First-principles data

GGA-PBEsol gives SrY4Se5 (space group No. 12) a lowest optical phonon at the zone centre (negative if imaginary) of 76.24 cm⁻¹.

MACE-MPA-0 (machine-learned potential) predicts that Co2MoSi3 (space group R3m) has a lowest optical phonon at the zone centre (negative if imaginary) of 108.3 cm⁻¹.

GGA-PBEsol predicts that LaPtGeSi (space group No. 11) (remark: doubtful: it relaxed to a cell whose proportions differ from the given one's by over 8%) has a lowest optical phonon at the zone centre (negative if imaginary) of 65.30 cm⁻¹.

MACE-MPA-0 (machine-learned potential) gives Ti2Ni2CuAl5 (space group No. 127) a lowest optical phonon at the zone centre (negative if imaginary) of 69.55 cm⁻¹.

PET-MAD-S 1.6 (machine-learned potential) gives BaMgCu2 (space group No. 194) a lowest optical phonon at the zone centre (negative if imaginary) of 38.02 cm⁻¹.

GGA-PBEsol gives Y2RuFe3 (space group No. 194) a lowest optical phonon at the zone centre (negative if imaginary) of 82.94 cm⁻¹.

GGA-PBEsol predicts that YZrAs (space group No. 139) has a lowest optical phonon at the zone centre (negative if imaginary) of 104.0 cm⁻¹.

GGA-PBEsol gives MoRu2Co (space group P-6m2) a lowest optical phonon at the zone centre (negative if imaginary) of 103.3 cm⁻¹.

MACE-MPA-0 (machine-learned potential) gives V7Pt (space group I4/mmm) a lowest optical phonon at the zone centre (negative if imaginary) of 123.5 cm⁻¹.

rVV10 gives CrSeBr (space group No. 59) a lowest optical phonon at the zone centre (negative if imaginary) of 71.75 cm⁻¹.

GGA-PBEsol gives TiRhCuSn (space group No. 216) a lowest optical phonon at the zone centre (negative if imaginary) of 107.5 cm⁻¹.

SevenNet-0 (machine-learned potential) gives HfRhNiSn (space group No. 216) a lowest optical phonon at the zone centre (negative if imaginary) of 39.63 cm⁻¹.

PET-OMat-S (machine-learned potential) gives Zn5SSe2Te2 (space group Cm) a lowest optical phonon at the zone centre (negative if imaginary) of 45.83 cm⁻¹.

PET-OMat-S+D3(BJ) (machine-learned potential) predicts that Y5ScN6 (space group No. 12) has a lowest optical phonon at the zone centre (negative if imaginary) of 133.5 cm⁻¹.

PET-OMat-S (machine-learned potential) gives ordered AlP0.8Sb0.2 (space group No. 8) a lowest optical phonon at the zone centre (negative if imaginary) of 72.48 cm⁻¹.

MACE-MPA-0+D3(BJ) (machine-learned potential) predicts that ordered HfS1.75Se0.25 (space group No. 8) has a lowest optical phonon at the zone centre (negative if imaginary) of 41.92 cm⁻¹.